Calculated properties

Cl-covered Si(001)-2×1 with rebonded SB steps, reaction SiH3(g) + Cl* → SiH3Cl(g) (abstraction by a radical) at a surface Si atom that is rebonded to a step, 4.73 nm² cell
functional: transition-state theory on HSE06-D3(BJ)//r2SCAN+rVV10
remark: r2SCAN+rVV10 missed its lab check on barriers; a barrierless path may exist; its electronic state is in doubt
log10 of the rate of crossing the barrier in s⁻¹ (from the gas at 1 Torr, per free site, 1000 °C): 4.6

F/SiO2(0001) (α-quartz, F coverage 9.7 nm⁻²), etch step (*O)2SiF2 + CF2(g) → (*O)SiF2-CF2-*O (CF2 inserting into the Si-O back bond), supercell cross-section 1.44 nm²
functional: transition-state theory on RPBE//r2SCAN+rVV10
remark: r2SCAN+rVV10 missed its lab check on barriers
log10 of the rate of crossing the barrier in s⁻¹ (from the gas at 1 Torr, per free site, 25 °C): -21.9
log10 of the rate of crossing the barrier in s⁻¹ (from the gas at 1 Torr, per free site, 250 °C): -12.3
log10 of the rate of crossing the barrier in s⁻¹ (from the gas at 1 Torr, per free site, 600 °C): -7.0

clean Ge-terminated Si(001)-(2×1), reaction GeH4(g) → GeH3* + H* (dissociative adsorption) at the two atoms of one dimer (bare Ge and bare Ge), periodic surface cell, 2.36 nm²
functional: transition-state theory on r2SCAN+rVV10
remark: this method missed its lab check on barriers
log10 of the rate of crossing the barrier in s⁻¹ (from the gas at 1 Torr, per free site, 400 °C): 1.0
log10 of the rate of crossing the barrier in s⁻¹ (from the gas at 1 Torr, per free site, 600 °C): 1.5
log10 of the rate of crossing the barrier in s⁻¹ (from the gas at 1 Torr, per free site, 800 °C): 1.9
log10 of the rate of crossing the barrier in s⁻¹ (from the gas at 1 Torr, per free site, 1000 °C): 2.2
log10 of the rate constant of crossing the barrier in s⁻¹ (from the adsorbed state, 400 °C): 7.6
log10 of the rate constant of crossing the barrier in s⁻¹ (from the adsorbed state, 600 °C): 8.6

4H-SiC (000-1) surface with the remaining sites H-covered, reaction CH3Cl(g) → CH3* + Cl* (dissociative adsorption) at two neighbouring top atoms (bare C and bare C), periodic surface cell, 0.98 nm²
functional: transition-state theory on r2SCAN+rVV10
remark: this method missed its lab check on barriers; a higher saddle may lie on the way; a spin crossing wasn't calculated
log10 of the rate of crossing the barrier in s⁻¹ (from the gas at 1 Torr, per free site, 1100 °C): 0.0
log10 of the rate of crossing the barrier in s⁻¹ (from the gas at 1 Torr, per free site, 1350 °C): 0.6
log10 of the rate of crossing the barrier in s⁻¹ (from the gas at 1 Torr, per free site, 1600 °C): 1.0

H-terminated Ge(110), reaction SnCl4(g) + H* → SnCl3* + HCl(g) (exchange with a surface group; the two bonds swap partners) at a surface Ge atom, periodic surface cell, 1.36 nm²
functional: transition-state theory on rev-vdW-DF2//r2SCAN+rVV10
remark: not checked against measurements
log10 of the rate of crossing the barrier in s⁻¹ (from the gas at 1 Torr, per free site, 300 °C): -7.2
log10 of the rate of crossing the barrier in s⁻¹ (from the gas at 1 Torr, per free site, 400 °C): -5.8
log10 of the rate of crossing the barrier in s⁻¹ (from the gas at 1 Torr, per free site, 500 °C): -4.7
log10 of the rate constant of crossing the barrier in s⁻¹ (from the adsorbed state, 300 °C): 1.7
log10 of the rate constant of crossing the barrier in s⁻¹ (from the adsorbed state, 400 °C): 3.4
log10 of the rate constant of crossing the barrier in s⁻¹ (from the adsorbed state, 500 °C): 4.6